## orthorhombic hafnia (space group Pbca, no. 61)
r²SCAN results
ion-clamped dielectric constant: 4.56
ε_ionic: 13.5
refractive index: 2.13
linear birefringence: 0.070
optical reflectivity at photon energies below Eg: 0.131
electronic polarisability: 4.48 Å³ per formula unit
observed: HfO2 (phase not stated): electronic permittivity 4 (from refractive index squared), refractive index 1.95 (infrared)

## monoclinic KB3SeO7 (space group P21/c, no. 14)
r²SCAN results
ion-clamped dielectric constant: 2.32
ε_ionic: 1.94
refractive index: 1.52
linear birefringence: 0.047
optical reflectivity at photon energies below Eg: 0.043
electronic polarisability: 12.9 Å³ per formula unit

## rhombohedral BaMg2(AsO4)2 (space group R-3, no. 148)
HSE06 results
ion-clamped dielectric constant: 2.90
refractive index: 1.70
linear birefringence: 0.015
optical reflectivity at photon energies below Eg: 0.068
electronic polarisability: 15.7 Å³ per formula unit

## hexagonal Ba3Te2O9 (space group P63/mmc, no. 194)
r²SCAN results
ion-clamped dielectric constant: 3.58
ε_ionic: 12.3
refractive index: 1.89
linear birefringence: 0.019
optical reflectivity at photon energies below Eg: 0.095
electronic polarisability: 23.7 Å³ per formula unit

## orthorhombic BaZn2(BO3)2 (space group P212121, no. 19)
HSE06 results
ion-clamped dielectric constant: 2.93
refractive index: 1.71
linear birefringence: 0.048
optical reflectivity at photon energies below Eg: 0.069
electronic polarisability: 13.0 Å³ per formula unit

## tetragonal Cu2MgO4 (space group I41/a, no. 88)
HSE06 results
ion-clamped dielectric constant: 7.12
refractive index: 2.67
linear birefringence: 0.592
optical reflectivity at photon energies below Eg: 0.207
electronic polarisability: 10.8 Å³ per formula unit

## orthorhombic CaSn2O4 (space group Imma, no. 74)
r²SCAN results
ion-clamped dielectric constant: 4.75
ε_ionic: 9.88
refractive index: 2.18
linear birefringence: 0.067
optical reflectivity at photon energies below Eg: 0.138
electronic polarisability: 14.3 Å³ per formula unit

## orthorhombic Cu2CdSiSe2S2 (space group Fmm2, no. 42)
r²SCAN results
ion-clamped dielectric constant: 7.54
ε_ionic: 2.81
refractive index: 2.75
linear birefringence: 0.092
optical reflectivity at photon energies below Eg: 0.217
electronic polarisability: 27.1 Å³ per formula unit

## monoclinic Sr3PtGa10O20 (space group C2/m, no. 12)
r²SCAN results
ion-clamped dielectric constant: 3.54
ε_ionic: 10.4
refractive index: 1.88
linear birefringence: 0.081
optical reflectivity at photon energies below Eg: 0.094
electronic polarisability: 48.3 Å³ per formula unit

## orthorhombic BaCu3InS4 (space group Ama2, no. 40)
r²SCAN results
ion-clamped dielectric constant: 7.15
ε_ionic: 6.05
refractive index: 2.67
linear birefringence: 0.024
optical reflectivity at photon energies below Eg: 0.208
electronic polarisability: 30.5 Å³ per formula unit

## tetragonal Zr2NiRuSb2 (space group I-42d, no. 122)
r²SCAN results
ion-clamped dielectric constant: 17.5
ε_ionic: 7.88
refractive index: 4.18
linear birefringence: 0.005
optical reflectivity at photon energies below Eg: 0.377
electronic polarisability: 24.2 Å³ per formula unit

## two-layer pseudowollastonite (CaSiO3) (space group C2/c)
HSE06 results
ion-clamped dielectric constant: 2.63
refractive index: 1.62
linear birefringence: 0.039
optical reflectivity at photon energies below Eg: 0.056
electronic polarisability: 5.54 Å³ per formula unit
observed: refractive index 1.615 (α, pseudowollastonite); CaSiO3 (wollastonite, P-1): size of the birefringence 0.014 (single crystal, at 589 nm)